Calculations on an Al-for-Zn substitution complexed with interstitial O in InGaZnO4 (P2/m) (Ga and Zn ordered in rows, charge +1, on the O site with 2 Ga at 1.89 to 1.90 Å and 2 Zn at 1.99 to 2.34 Å, atom: O with 1 O at 1.46 Å, 1 Ga at 1.87 Å and 1 Al at 1.91 Å, part of the defect) with r2SCAN ΔSCF (remark: such values missed their lab check) yield a ΔEB(O 1s) relative to the perfect-crystal O site average of 2.84 eV, an initial-state contribution to the O 1s core-level shift relative to the average over O sites in the perfect crystal of 2.35 eV and a final-state relaxation contribution to the O 1s BE shift from the perfect-lattice O site average of 0.49 eV.